orthorhombic intermetallic Pt2AuIn2 [Immm]; r²SCAN; ε″ (interband, 3 eV) 11; ε″ (interband, 5 eV) 7.7
Y2Co4GaGe3 [P-4m2]; r²SCAN; zz component of the Y electric-field-gradient tensor in its principal axis system 2.57 ×10²¹ V/m²; asymmetry parameter η of the Y EFG tensor 0.47; zz component of the Ga electric-field-gradient tensor in its principal axis system -5.32 ×10²¹ V/m²; asymmetry parameter η of the Ga EFG tensor 0.03; Ga NQCC (absolute value) 22.0 MHz; highest-frequency Ga NQR line 11.0 MHz